Simulation summary

Within PET-OMat-S (machine-learned potential), orthorhombic Ni₃Ru₂Al₃ in Pmm2 is found to have a formation energy of -0.4 eV/atom. orthorhombic CdSn₂O₅ in Cmcm was studied in DFT-PBEsol, where its formation energy equals -1.6 eV/atom.